[DD-PBE0 on HSE06 geometries] baddeleyite-type HfO2, La_Hf-In_Hf associate, charge -1, spin 1/2, about C1 symmetry, nucleus: Hf with 7 O at 2.05 to 2.21 Å, 2.18 Å from the atom with the most spin (remark: this charge is never the stable one): integrated spin magnetization in the atom's Voronoi volume = -0.006 electrons